Simulation summary

trigonal Sn3Ge4C (space group #156), uniaxially strained by +1% along [0001] by HSE06 hybrid DFT => E(ε) − E(0) 1.160 meV atom⁻¹, tension-positive uniaxial stress 1.505 GPa
alpha-V2O5 (space group Pmmn), +0.5% biaxial strain in the (001) plane by r2SCAN meta-GGA => E(ε) − E(0) 0.557 meV atom⁻¹, average in-plane normal stress (+ tensile, − compressive) 1.412 GPa
monoclinic CdZn2SSe2 (space group #8), uniaxially strained by +1% along [100] by DFT (PBEsol) => E(ε) − E(0) 0.599 meV atom⁻¹, tension-positive uniaxial stress 0.839 GPa
ceria (ceric oxide) (space group #225), under biaxial strain of +1.5% in the (111) plane, other dimensions fixed by optPBE-vdW => E(ε) − E(0) 6.124 meV atom⁻¹, average in-plane normal stress (+ tensile, − compressive) 5.141 GPa
tetragonal RuIn3 (space group #136), under biaxial strain of +1.2% in the (110) plane by DFT (PBEsol) => E(ε) − E(0) 3.456 meV atom⁻¹, average in-plane normal stress (+ tensile, − compressive) 2.055 GPa
rhombohedral MgHfN2 (space group #166), -1.5% strain along the [0001] axis, no transverse cell relaxation by rVV10 => E(ε) − E(0) 3.204 meV atom⁻¹, tension-positive uniaxial stress -5.444 GPa
CsCl-type MnPd, under biaxial strain of +1.2% in the (001) plane by MACE-MPA-0 (machine-learned potential) (remark: not the ground state) => E(ε) − E(0) 1.030 meV atom⁻¹, average in-plane normal stress (+ tensile, − compressive) 0.958 GPa
trigonal BaSrCa2O2Te2 (space group #156), under biaxial strain of +2.4% in the (0001) plane by r2SCAN meta-GGA => E(ε) − E(0) 5.445 meV atom⁻¹, average in-plane normal stress (+ tensile, − compressive) 1.181 GPa